Calculated properties

Crystal	Symmetry	Case	Functional	Density of states within about 0.2 eV of the Fermi level [states/eV per atom]	Spin polarisation near the Fermi level [%]	Largest spin moment on one atom [μB]
molybdenum manganese boride MoMn2B4	Immm, orthorhombic	(100) slab, 4.5 Å film	DFT-HSE06	0.202	21.89	3.311